W substituting for Pd in amorphous Pd₇₈Cu₆Si₁₆, mean over sites; RPBE on r2SCAN geometries (remark: not checked against measurements; a learned potential made the glass; some hops differ from the host atom's; sites were chosen for an easy hop of the host's atom); binding energy of the solute–V_Pd pair at neighbouring sites (positive = bound) -0.11 eV